NiAgF4 in Cmmm
functional: PBEsol
density of states within about 0.2 eV of the Fermi level: 0.399 states/eV per atom
spin polarisation near the Fermi level: 37.23 %
shear modulus (Hill average): 16.38 GPa
Young's modulus (Hill average): 46.26 GPa
largest spin moment on one atom: 1.018 μB
Poisson's ratio (Hill average): 0.412